Simulation summary

PET-OMat-S (machine-learned potential) predicts that ZrV2N3 (#123) has a G_Hill of 129.9 GPa, an E_Hill of 330.9 GPa, an elastic modulus C11 of 417.1 GPa, an elastic modulus C12 of 212.9 GPa, an elastic modulus C13 of 116.3 GPa and an elastic modulus C33 of 471.8 GPa.